{"compound": "LiMo2SbO8", "space_group": "C2/c, monoclinic", "system": "(10-1) slab, 2 O termination above O, from the bulk band edges", "method": "r2SCAN", "E_vac − E_CBM [eV]": 5.39}
{"compound": "CaMg2Bi2", "space_group": "P-3m1", "system": "(10-11) surface, ending in Mg over Bi, from the bulk band edges", "method": "r2SCAN+rVV10", "E_vac − E_CBM [eV]": 2.69}
{"compound": "KNaGdNbO5", "space_group": "P4/nmm, tetragonal", "system": "(001) slab, half a layer of K termination above O, from the bulk band edges", "method": "r2SCAN", "E_vac − E_CBM [eV]": 0.23}
{"compound": "Ca2Sb2O2Se3", "space_group": "C2/m, monoclinic", "system": "(001) slab, half a layer of Se termination above Sb, from the bulk band edges", "method": "HSE06", "E_vac − E_CBM [eV]": 4.07}
{"compound": "La2MoO6", "space_group": "I-42m", "system": "(102) surface, ending in O (out of LaO) over La (out of LaO) and O, from the bulk band edges", "method": "HSE06", "E_vac − E_CBM [eV]": 2.17}
{"compound": "Be2Ge2AsP3", "space_group": "C2", "system": "(001) surface, ending in half a plane of As over Be, from the bulk band edges", "method": "r2SCAN", "E_vac − E_CBM [eV]": 3.80}
{"compound": "chalcopyrite silver gallium selenide", "space_group": "I-42d, tetragonal", "system": "(110) slab, Se termination above AgGa, from the bulk band edges", "method": "HSE06", "E_vac − E_CBM [eV]": 4.57}
{"compound": "La6WO12", "space_group": "R-3, rhombohedral", "system": "(0001) slab, 3 O termination above 3 O and 3 La, from the bulk band edges", "method": "HSE06", "E_vac − E_CBM [eV]": 1.84}
{"compound": "SrAl2Te2Se2", "space_group": "Cccm, orthorhombic", "system": "(010) slab, half a layer of Sr termination above Te, from the bulk band edges", "method": "HSE06", "E_vac − E_CBM [eV]": 1.79}
{"compound": "silver hexafluorotantalate", "space_group": "P4_2/mcm, tetragonal", "system": "(001) slab, half a layer of Ag termination above 2 F, from the bulk band edges", "method": "r2SCAN", "E_vac − E_CBM [eV]": 3.43}
{"compound": "Sr3HfTi2O9", "space_group": "P-3m1", "system": "(10-12) surface, ending in half a plane of O over Sr3HfTi2O3, from the bulk band edges", "method": "r2SCAN", "E_vac − E_CBM [eV]": 3.70}
{"compound": "SrZnPdF6", "space_group": "P312, trigonal", "system": "(10-11) slab, F termination above F and Zn, from the bulk band edges", "method": "HSE06", "E_vac − E_CBM [eV]": 4.00}